First-principles data

Within r²SCAN, Y2Ni3Rh (space group R-3m) is found to have a shear modulus of 46.5 GPa, a Young's modulus of 125 GPa, a Poisson ratio of 0.35, a density of 8.05 g/cm³, a hydrostatic bulk modulus of 138 GPa and a universal anisotropy index of 0.31.
RuCo₃La₂Si₄ (space group P4̄m2) was studied in r²SCAN, where its shear modulus equals 77.1 GPa, its Young's modulus equals 189 GPa, its Poisson ratio equals 0.23, its density equals 6.67 g/cm³, its hydrostatic bulk modulus equals 112 GPa and its universal anisotropy index equals 0.53.